Calculated properties

With RPBE, we obtain for a single Ru adatom on Co(0001) with Ta in a quarter of its top layer (remark: the added element's arrangement is assumed) an adatom–Co bond length (shortest) at the most stable site of 2.36 Å, an adsorption height at the most stable site, measured from the clean surface's topmost atom of 1.64 Å, a net atomic charge from Bader analysis at the most stable site of -0.24 e and an absolute value of the Hirshfeld-projected spin moment on the adatom, most stable site of 1.81 Bohr magnetons.